compound, space group, system, method, remark, result
tetragonal TaRh2Zn, I4/mmm, -, PET-MAD-S 1.6 (machine-learned potential), -, arithmetic mean of the Voigt and Reuss shear moduli 123.7 GPa; Hill Young's modulus EH 316.1 GPa; elastic constant C11 367.5 GPa; elastic constant C12 149.7 GPa; elastic constant C13 167.6 GPa; elastic constant C33 442.1 GPa
cubic Rb2PdH6, Fm-3m, "neutral H vacancy, 36-atom cell", DFT-r2SCAN, -, total magnetization of the cell 1 μ_B; largest single-site spin moment (m_max) 0.191 μ_B
orthorhombic Pt2B(0 1 0) surface, Pnnm, 13.9 Å film, vdW-DF3-opt1, doubtful, density of electronic states g(E) within roughly 0.2 eV on either side of the Fermi level 0.295 states/eV per atom
orthorhombic InGa4P4Sb, Imm2, "neutral Ga-on-P antisite (next to 4 Ga), 30-atom cell", DFT-PBEsol, doubtful, total magnetization of the cell 0.254 μ_B; largest single-site spin moment (m_max) 0.023 μ_B
MgFeRhPt, F-43m, "(110) surface, 8.6 Å film", DFT-r2SCAN, -, density of electronic states g(E) within roughly 0.2 eV on either side of the Fermi level 0.407 states/eV per atom; electron spin polarization in an energy window around EF -50.36 %; largest single-site spin moment (m_max) 3.481 μ_B
cubic platinum(IV) selenide, Pa-3, -, MACE-MPA-0 (machine-learned potential), -, arithmetic mean of the Voigt and Reuss shear moduli 31.72 GPa; Hill Young's modulus EH 85.41 GPa; elastic constant C11 144.3 GPa; elastic constant C12 66.81 GPa; elastic constant C44 27.74 GPa; Poisson's ratio νH in the Hill approximation 0.346
monoclinic GeSiN2O, Pc, "P replacing N (site 1 of 4), 1 in 16", DFT-HSE06, -, ΔE_sub 3.60 eV
Ti2Ir, I4/mmm, -, DFT-r2SCAN, -, formation energy from the elements -0.80 eV/atom